compound & case & method & Si-Sn bond length of the newly formed bond in the product [angstrom] \\
\hline
Ge(001) surface with a 2×1 surface unit cell and H termination & reaction Si3H8(g) + H* → SiH3* + Si2H6(g) (exchange with a surface group; the two bonds swap partners) at a surface Sn atom next to Ge, 2.56 nm² surface cell & r²SCAN+rVV10 & 2.57 \\